Computed values

Calculations on K2CdF4 (space group Pbam) with DFT (r2SCAN) yield an EFG V_zz (K) of -1.95 ×10²¹ V/m², a potassium electric field gradient (EFG) asymmetry parameter of 0.47, an abs(C_Q) for K of 2.84 MHz, a K NQR frequency ν_NQR (highest line) of 1.47 MHz, an EFG V_zz (Cd) of 8.44 ×10²¹ V/m² and a cadmium electric field gradient (EFG) asymmetry parameter of 0.79.

With DFT (r2SCAN), we obtain for Ba2BiCmO6 (space group P21/c) an EFG V_zz (Ba) of -6.21 ×10²¹ V/m², a barium electric field gradient (EFG) asymmetry parameter of 0.28, an abs(C_Q) for Ba of 35.4 MHz, a Ba NQR frequency ν_NQR (highest line) of 17.9 MHz, an EFG V_zz (Bi) of -1.25 ×10²¹ V/m² and a bismuth electric field gradient (EFG) asymmetry parameter of 0.97.

With DFT (r2SCAN), we obtain for Hf2CoRu5B2 (space group P4/mbm) an EFG V_zz (Hf) of -8.47 ×10²¹ V/m², a hafnium electric field gradient (EFG) asymmetry parameter of 0.45, an abs(C_Q) for Hf of 690 MHz, a Hf NQR frequency ν_NQR (highest line) of 145 MHz, an EFG V_zz (Co) of 1.86 ×10²¹ V/m² and a cobalt electric field gradient (EFG) asymmetry parameter of 0.00.

Calculations on CsCaTiF6 (space group C2/m) with r2SCAN+U yield an EFG V_zz (Cs) of -1.68 ×10²¹ V/m², a cesium electric field gradient (EFG) asymmetry parameter of 0.59, an abs(C_Q) for Cs of 0.139 MHz, a Cs NQR frequency ν_NQR (highest line) of 0.029 MHz, an EFG V_zz (Ca) of 3.17 ×10²¹ V/m² and a calcium electric field gradient (EFG) asymmetry parameter of 0.43.

With DFT (r2SCAN), we obtain for SrAg2AlS4 (space group I222) an EFG V_zz (Al) of 0.41 ×10²¹ V/m², an aluminum electric field gradient (EFG) asymmetry parameter of 0.63, an abs(C_Q) for Al of 1.45 MHz, an Al NQR frequency ν_NQR (highest line) of 0.407 MHz, an EFG V_zz (S) of -8.26 ×10²¹ V/m² and a sulfur electric field gradient (EFG) asymmetry parameter of 0.94.

With DFT (r2SCAN), we obtain for HfTiSn (space group P63/mmc) an EFG V_zz (Hf) of -0.56 ×10²¹ V/m², a hafnium electric field gradient (EFG) asymmetry parameter of 0.00, an abs(C_Q) for Hf of 45.6 MHz, a Hf NQR frequency ν_NQR (highest line) of 9.76 MHz, an EFG V_zz (Ti) of 5.58 ×10²¹ V/m² and a titanium electric field gradient (EFG) asymmetry parameter of 0.00.

Calculations on Ca2Ag2Zn (space group P4/mbm) with DFT (r2SCAN) yield an EFG V_zz (Zn) of 3.61 ×10²¹ V/m², a zinc electric field gradient (EFG) asymmetry parameter of 0.00, an abs(C_Q) for Zn of 10.7 MHz and a Zn NQR frequency ν_NQR (highest line) of 3.20 MHz.

With DFT (r2SCAN), we obtain for Ag2NiVS4 (space group P-42m) an EFG V_zz (V) of -4.76 ×10²¹ V/m², a vanadium electric field gradient (EFG) asymmetry parameter of 0.00, an abs(C_Q) for V of 5.98 MHz, a V NQR frequency ν_NQR (highest line) of 1.28 MHz, an EFG V_zz (S) of -3.74 ×10²¹ V/m² and a sulfur electric field gradient (EFG) asymmetry parameter of 0.82.

Calculations on Y2Ni3RhGa4 (space group P-4m2) with DFT (r2SCAN) yield an EFG V_zz (Y) of 2.06 ×10²¹ V/m², an yttrium electric field gradient (EFG) asymmetry parameter of 0.24, an EFG V_zz (Rh) of 2.53 ×10²¹ V/m² and a rhodium electric field gradient (EFG) asymmetry parameter of 0.00.

With DFT (r2SCAN), we obtain for Li3GaGeO5 (space group Pna21) an EFG V_zz (Ga) of -3.12 ×10²¹ V/m², a gallium electric field gradient (EFG) asymmetry parameter of 0.41, an abs(C_Q) for Ga of 12.9 MHz, a Ga NQR frequency ν_NQR (highest line) of 6.63 MHz, an EFG V_zz (Ge) of -9.67 ×10²¹ V/m² and a germanium electric field gradient (EFG) asymmetry parameter of 0.82.

With r2SCAN+rVV10, we obtain for Cs5Se2I (space group I4/mcm) an EFG V_zz (Se) of 4.60 ×10²¹ V/m², a selenium electric field gradient (EFG) asymmetry parameter of 0.68, an EFG V_zz (I) of -6.16 ×10²¹ V/m², an iodine electric field gradient (EFG) asymmetry parameter of 0.00, an abs(C_Q) for I of 102 MHz and an I NQR frequency ν_NQR (highest line) of 30.7 MHz.

Calculations on LaMg4Sn2 (space group P42/mnm) with DFT (r2SCAN) yield an EFG V_zz (La) of 2.74 ×10²¹ V/m², a lanthanum electric field gradient (EFG) asymmetry parameter of 0.20, an abs(C_Q) for La of 13.7 MHz, a La NQR frequency ν_NQR (highest line) of 2.92 MHz, an EFG V_zz (Mg) of -0.32 ×10²¹ V/m² and a magnesium electric field gradient (EFG) asymmetry parameter of 0.30.